DFT results

formula & space group & functional & remark & ΔE$_{mix}$ vs. P4/mmm Mg$_{2}$YSi$_{2}$ and P4/mmm Zn$_{2}$YSi$_{2}$ [meV per atom] \\
\hline
orthorhombic Mg$_{3}$ZnY$_{2}$Si$_{4}$ & Fmmm & r2SCAN-L & doubtful: the cell and its end members may not have kept one structure & 1.576 \\